DFT results

Task: estimate the transition-state theory on r2SCAN+rVV10 result for the reaction Ge-Ge + NH3 → Ge-NH2 + H-Ge of one molecule with one Ge-Ge bond in amorphous GeSe (at one 2.5 Å bond picked for a low transition state, with the attacked Ge bonded to 4 Ge, and the leaving Ge to 3 Se and 1 Ge at angles of 92°, 93° and 148° to the bond) (remark: not checked against measurements; a learned potential made the glass; a higher saddle may lie on the way; no tunnelling or back reaction).
Answer: common logarithm of the preexponential factor A in s⁻¹ (T = 900 °C, zero-point contribution included) 13.7

Q: What does transition-state theory on r2SCAN+rVV10 give for the reaction Si-N + H2S → Si-SH + H-N of one molecule with one Si-N bond in amorphous Si40O40N18C10H14 cell representing SiOCN with 11 at.% H (for a representative 1.74 Å Si–N bond, attacked Si coordinated by 3 O and 1 N, leaving N by 1 H and 2 Si at 107° and 139° to the bond) (remark: not checked against measurements; the glass is a bond-switching model; the attacked bond doesn't fully break; no tunnelling or back reaction)?
A: The common logarithm of the preexponential factor A in s⁻¹ (T = 900 °C, zero-point contribution included) is 11.5.

Task: estimate the transition-state theory on r2SCAN+rVV10 result for the reaction Hf-O + HCl → Hf-Cl + H-O of one molecule with one Hf-O bond in Hf2Si2O5N2 (amorphous) (at one 2.02 Å bond picked for a low transition state, with the attacked Hf bonded to 3 O and 2 N, and the leaving O to 1 Si and 1 Hf at an angle of 104° to the bond) (remark: not checked against measurements; a learned potential made the glass; the attacked bond doesn't fully break; no tunnelling or back reaction).
Answer: common logarithm of the preexponential factor A in s⁻¹ (T = 25 °C, zero-point contribution included) 13.4, common logarithm of the preexponential factor A in s⁻¹ (T = 400 °C, zero-point contribution included) 13.3 and common logarithm of the preexponential factor A in s⁻¹ (T = 900 °C, zero-point contribution included) 13.3

Task: estimate the transition-state theory on r2SCAN+rVV10 result for the reaction Si-O + NH3 → Si-NH2 + H-O of one molecule with one Si-O bond in La2Si2O7 (amorphous) (at a representative 1.61 Å Si–O bond, with the attacked Si coordinated by 4 O, and the leaving O by 1 Si and 2 La at 95° and 139° to that bond) (remark: not checked against measurements; a learned potential made the glass; other bonds change too; includes the molecule's move from another atom, where it may react more easily; the attacked bond doesn't fully break; no tunnelling or back reaction).
Answer: common logarithm of the preexponential factor A in s⁻¹ (T = 25 °C, zero-point contribution included) 15.7, common logarithm of the preexponential factor A in s⁻¹ (T = 400 °C, zero-point contribution included) 14.4 and common logarithm of the preexponential factor A in s⁻¹ (T = 900 °C, zero-point contribution included) 14.0

Task: estimate the transition-state theory on r2SCAN+rVV10 result for the reaction Ge-Se + H2S → Ge-SH + H-Se of one molecule with one Ge-Se bond in GeSe2 (amorphous) (breaking one 2.44 Å bond, chosen for its low saddle-point energy, between an attacked Ge with 2 Se ligands and a leaving Se linking 2 Ge at an angle of 94°) (remark: not checked against measurements; a learned potential made the glass; the attacked bond doesn't fully break; no tunnelling or back reaction).
Answer: common logarithm of the preexponential factor A in s⁻¹ (T = 25 °C, zero-point contribution included) 14.0, common logarithm of the rate constant in s⁻¹ at T = 400 °C, given a molecule neighboring the bond 9.3, log₁₀ k_eff (effective rate per bond in s⁻¹, equilibrium with 1 bar gas, 400 °C) 2.1, common logarithm of the preexponential factor A in s⁻¹ (T = 400 °C, zero-point contribution included) 13.1, common logarithm of the rate constant in s⁻¹ at T = 900 °C, given a molecule neighboring the bond 10.7 and log₁₀ k_eff (effective rate per bond in s⁻¹, equilibrium with 1 bar gas, 900 °C) 3.6

Q: What does transition-state theory on r2SCAN+rVV10 give for the reaction Si-CH3 + CH3OH → Si-OCH3 + CH4 of one molecule with one Si-CH3 bond in OSG (SiCOH) with one methyl group per three Si atoms (modeled as Si30C10O55H30) (one bond selected for low E_TS, r = 1.83 Å, θ(Si–C–X) = 108°/112°/113°, nearest neighbors of attacked Si: 3 O and 1 C, of leaving C: 3 H and 1 Si) (remark: not checked against measurements; the glass is a bond-switching model; no tunnelling or back reaction)?
A: The common logarithm of the preexponential factor A in s⁻¹ (T = 25 °C, zero-point contribution included) is 13.7, the common logarithm of the rate constant in s⁻¹ at T = 400 °C, given a molecule neighboring the bond is -1.4, the log₁₀ k_eff (effective rate per bond in s⁻¹, equilibrium with 1 bar gas, 400 °C) is -5.3, the common logarithm of the preexponential factor A in s⁻¹ (T = 400 °C, zero-point contribution included) is 12.5, the common logarithm of the rate constant in s⁻¹ at T = 900 °C, given a molecule neighboring the bond is 4.2 and the log₁₀ k_eff (effective rate per bond in s⁻¹, equilibrium with 1 bar gas, 900 °C) is -0.8.

Task: estimate the transition-state theory on r2SCAN+rVV10 result for the reaction Si-Si + H2 → Si-H + H-Si of one molecule with one Si-Si bond in Si52N56H16 model of Si-rich a-SiN:H with 13% hydrogen content (breaking one 2.26 Å bond picked to give a low-energy transition state, where the target Si bonds to 3 N and 1 Si and the outgoing Si to 3 N and 1 Si, making angles of 96°, 109° and 122° with the bond being broken) (remark: not checked against measurements; the glass is a bond-switching model; a higher saddle may lie on the way; no tunnelling or back reaction).
Answer: common logarithm of the preexponential factor A in s⁻¹ (T = 900 °C, zero-point contribution included) 9.6

Q: What does transition-state theory on r2SCAN+rVV10 give for the reaction Ti-O + NH3 → Ti-NH2 + H-O of one molecule with one Ti-O bond in amorphous TiSi2O6 (at one 2.18 Å bond picked for a low product, with the attacked Ti bonded to 6 O, and the leaving O to 3 Ti at angles of 92° and 98° to the bond) (remark: not checked against measurements; a learned potential made the glass; other bonds change too; includes the molecule's move from another atom, where it may react more easily; no tunnelling or back reaction)?
A: The common logarithm of the preexponential factor A in s⁻¹ (T = 25 °C, zero-point contribution included) is 14.9, the common logarithm of the preexponential factor A in s⁻¹ (T = 400 °C, zero-point contribution included) is 13.6 and the common logarithm of the preexponential factor A in s⁻¹ (T = 900 °C, zero-point contribution included) is 13.2.

Q: What does transition-state theory on r2SCAN+rVV10 give for the reaction Nb-O + H2 → Nb-H + H-O of one molecule with one Nb-O bond in Nb2O5 (amorphous) (for one 3.99 Å Nb–O bond chosen for its low-energy transition state, attacked Nb coordinated by 6 O, leaving O by 2 Nb, Nb–O–Nb angles 55° and 167° to that bond) (remark: not checked against measurements; a learned potential made the glass; other bonds change too; reducing the cations instead may be far more favourable; the attacked bond doesn't fully break; no tunnelling or back reaction)?
A: The common logarithm of the preexponential factor A in s⁻¹ (T = 25 °C, zero-point contribution included) is 13.6, the common logarithm of the preexponential factor A in s⁻¹ (T = 400 °C, zero-point contribution included) is 12.9 and the common logarithm of the preexponential factor A in s⁻¹ (T = 900 °C, zero-point contribution included) is 12.6.